compound; functional; calculated band gap [eV]; lab value
kesterite copper cadmium tin selenide; HSE06 hybrid DFT; 0.74; Cu2CdSnSe4 (tetragonal, I-42m): band gap 0.89 eV